1. GaB₃N₃As (P3m1, no. 156): MS2 density of states within about 0.2 eV of the Fermi energy 0.049 states/eV per atom
2. MoRu₃Ni₂ (Amm2, no. 38), +1% [100] uniaxial strain: rev-vdW-DF2 density of states within about 0.2 eV of the Fermi energy 1.071 states/eV per atom, E_strain 2.233 meV per atom, longitudinal stress in uniaxial tension (+) or compression (−) 4.056 GPa
3. CsRbIrCl₄Br₂ (I4̄m2, no. 119): DFT-PBEsol (remark: doubtful: the average over energy may be far from the value at the Fermi level itself, and can even change the other way) density of states within about 0.2 eV of the Fermi energy 0.784 states/eV per atom
4. TaWV₂C₄ (C2/m, no. 12): BEEF-vdW (remark: doubtful: the average over energy may be far from the value at the Fermi level itself, and can even change the other way) density of states within about 0.2 eV of the Fermi energy 0.458 states/eV per atom
5. Ta₃CrAl₂C₂ (P3m1, no. 156): AM05 density of states within about 0.2 eV of the Fermi energy 0.406 states/eV per atom
6. Cu₄MnTe₄ (I4̄2m, no. 121): hybrid DFT (HSE06) density of states within about 0.2 eV of the Fermi energy 0.386 states/eV per atom, spin polarization ratio near the Fermi energy 27.27 %, maximum spin magnetic moment on a single atom 4.387 μ_B
7. Zr₂Co₄MgZn (Amm2, no. 38): DFT-PBEsol density of states within about 0.2 eV of the Fermi energy 0.545 states/eV per atom
8. MnFeSe₂ (P4̄m2, no. 115), +3% axial strain along [001] at fixed cross-section: TM density of states within about 0.2 eV of the Fermi energy 0.495 states/eV per atom, mean magnitude of the group velocity on the Fermi surface 3.417 10⁵ m/s, spin polarization ratio near the Fermi energy 37.55 %, maximum spin magnetic moment on a single atom 2.178 μ_B
9. Zn₄SnS₅ (R3̄m, no. 166): vdW-DF-C09 density of states within about 0.2 eV of the Fermi energy 0.112 states/eV per atom
10. Ni₃Cd (I4/mmm, no. 139), at the lattice parameters of Ni₃Zn: DFT-PBEsol density of states within about 0.2 eV of the Fermi energy 1.036 states/eV per atom, spin polarization ratio near the Fermi energy -45.28 %, maximum spin magnetic moment on a single atom 0.303 μ_B
11. CuAl2-type Cr₂B: DFT (r2SCAN) density of states within about 0.2 eV of the Fermi energy 0.754 states/eV per atom
12. CrMnPd₆ (P4/mmm, no. 123): GAM density of states within about 0.2 eV of the Fermi energy 1.312 states/eV per atom, spin polarization ratio near the Fermi energy 33.14 %, maximum spin magnetic moment on a single atom 4.113 μ_B